Crystal, Case, Theory, Remark, Result
HfSiO4 in the amorphous state, "reaction Hf-O + CH3OH → Hf-OCH3 + H-O of one molecule with one Hf-O bond, scission of one 1.87 Å bond chosen for its low-energy product, with 6 O around the attacked hafnium and 2 Hf subtending 149° at the leaving oxygen", transition-state theory on r2SCAN+rVV10, not checked against measurements; a learned potential made the glass; other bonds change too; may be several orders of magnitude too high; the search is unsure in glasses with a metal; the attacked bond doesn't fully break; no tunnelling or back reaction, "common logarithm of the rate constant in s⁻¹ at T = 25 °C, given a molecule neighboring the bond 8.9; log10 of the rate in s⁻¹, normalized per bond, at the equilibrium gas loading for 1 bar and 25 °C 5.2"
Si in-diffusion at Al/Ru-terminated RuAl(110), "1.3 Si atoms/nm² coverage, out of the favoured surface site into the favoured site 2.15 to 4.3 Å below the surface", BEEF-vdW + harmonic transition-state theory on rescaled rev-vdW-DF2 geometries and vibrations, not checked against measurements; the saddle leads to a state with a displaced host atom, lg(k/s⁻¹) at 200 °C -38.3; lg(k/s⁻¹) at 300 °C -29.4; lg(k/s⁻¹) at 400 °C -23.2
Na2Si2O5 in the amorphous state, "reaction Na-O + NH3 → Na-NH2 + H-O of one molecule with one Na-O bond, single Na–O bond (2.2 Å) chosen for low TS and product energies, attacked Na with 3 O neighbours, leaving O with 1 Si and 2 Na neighbours at angles of 87° and 145° to the bond", transition-state theory on r2SCAN+rVV10, not checked against measurements; a learned potential made the glass; other bonds change too; the search is unsure in glasses with a metal; no tunnelling or back reaction, "common logarithm of the rate constant in s⁻¹ at T = 400 °C, given a molecule neighboring the bond 6.4; common logarithm of the rate constant in s⁻¹ at T = 900 °C, given a molecule neighboring the bond 9.4"
outward H diffusion at Rh(100), "adsorbed hydrogen at 15.5 atoms/nm² (9 per cell), the least strongly bound atom going from its preferred site ≤2.15 Å deep to its preferred surface site, co-adsorbates left on the surface, classical hopping without tunneling", r2SCAN+rVV10 + harmonic transition-state theory on rescaled rev-vdW-DF2 geometries and vibrations, not checked against measurements, lg(k/s⁻¹) at 200 °C 9.7; lg(k/s⁻¹) at 300 °C 10.2; lg(k/s⁻¹) at 400 °C 10.6